Calculated properties

La2Mn2Al2C [C2/m] by MS0 => magnetic moment 0.8 μB/atom
MnFe2Pb3 [Cmmm] by BEEF-vdW => magnetic moment 1.3 μB/atom
Ca2Co3Zn [R-3m], in the Ca2Rh3Zn lattice by DFT-LDA => magnetic moment 0.5 μB/atom
Cs2CrBr6 [Fm-3m], +1% uniaxial strain along [110] by HSE06 hybrid DFT => magnetic moment 0.2 μB/atom